Computed values

La1 Sc7 (space group P-6m2, hexagonal) by LDA (remark: doubtful: it includes the strain energy of another functional's geometry) -> energy of mixing from Sc and La in the P63/mmc structure 34.56 meV/atom